DFT results

KMo2O5 [P-1, #2] | r²SCANh | calculated band gap Eg 0.0 eV
Al23Ge6MoO48 [Pm, #6] | HSE06 | calculated band gap Eg 3.2 eV
YAlO3 [Ia-3, #206] | HSE06 | calculated band gap Eg 6.1 eV
K5AuSe2 [I4/mcm, #140] | r²SCAN+rVV10 | calculated band gap Eg 0.0 eV
Cu3NbO4 [I-42m] | HSE06 | calculated band gap Eg 1.4 eV
Bi6Al5IrW6O36 [P321, #150] | r2SCAN | calculated band gap Eg 1.7 eV
GaAl5Sb2As4 [P-4m2] | HSE06 with spin-orbit coupling | calculated band gap Eg 1.2 eV
Li3Mg3SbAs2 [Imm2, #44] | HSE06 | calculated band gap Eg 1.7 eV
Mg2HfTi2CN4 [R3m, #160] | LDA | calculated band gap Eg 0.0 eV
Y3TaO7 [Cmcm] | HSE06 | calculated band gap Eg 5.2 eV
Rb2PdH4 [P42/mnm, #136] | HSE06 | calculated band gap Eg 4.3 eV
BaPtZn [P213, #198] | r2SCAN | calculated band gap Eg 0.0 eV